formula & symmetry & case & method & remark & result & measured \\
\hline
YSc5N6 & P-3m1 & - & HSE & - & formation energy -2.02 eV atom⁻¹ & - \\
cubic LiPtGa2 & Fm-3m & - & GGA-PBEsol & - & B0 119 GPa & - \\
tetragonal Cs5CuO2Te & P4/mmm & at 0.5 GPa & TPSSh & - & calculated bandgap energy 1.78 eV & - \\
tetragonal MoCu2 & P4/mmm & - & HSE & doubtful: it includes the strain energy of another functional's geometry & formation energy 0.94 eV atom⁻¹ & - \\
hexagonal La3CuSnSe7 & P63 & -4.5% uniaxial strain along [11-20] & r²SCAN & - & length of lattice vector c 6.709 angstrom; mass per unit volume 5.987 g/cm3; average nearest-neighbour interatomic distance 2.574 angstrom; minimum first-shell coordination distance d_min of Sn 2.528 angstrom; longest center-to-vertex distance in the Sn coordination polyhedron 2.548 angstrom; average lateral strain 2.205 % & unstrained La3CuSnSe7 (hexagonal, P63): a = 10.721, c = 6.277 Å, density = 6.1208 g/cm³ (calculated from X-ray cell) \\
LiInS2 & P3m1 & - & DFT-LDA & - & calculated minimum direct band gap 2.240 eV & LiInS2 (orthorhombic, Pna21): band gap = 3.57 eV (direct) \\
LaCu2InO4 & P-3m1 & +1.5% biaxial strain in the (0001) plane & HISS+SOC & - & frequency of the lowest Γ-point optical mode (negative values denote imaginary frequencies) 33.25 cm-1 & - \\
hexagonal Ba2AgCuSb2 & P-6m2 & - & GGA-PBEsol & - & elastic modulus C44 28.68 GPa; Poisson's ratio (Voigt–Reuss–Hill average) 0.245; polycrystalline longitudinal sound velocity 3.654 km s⁻¹; polycrystalline shear wave velocity 2.125 km s⁻¹; ΘD (elastic) 227.6 K & - \\
tetragonal Ba2SrNSb & P4/mmm & on the lattice of Ba2SrNBi & optPBE-vdW & without LO-TO splitting & highest Γ-point phonon frequency 135 cm-1 & - \\
tetragonal aluminum phosphide & P42/mnm & +3% biaxial strain in the (100) plane, other dimensions held & GGA-PBEsol & - & total (electronic + ionic) dielectric constant 10.7 & unstrained AlP (zincblende, F-43m): static permittivity = 9.8 \\
tetragonal InGa2 & I41/amd & - & HISS & - & cell volume per atom 21.3 Å³/atom & - \\
tetragonal GaAl2As3 & I-4m2 & +1.2% biaxial strain in the (110) plane & r²SCAN & without LO-TO splitting & highest Γ-point phonon frequency 390 cm-1 & - \\